DFT results

Li7 Nb2 O9 in P-1 | r2SCAN meta-GGA | shear modulus 58 GPa | Young's modulus 144 GPa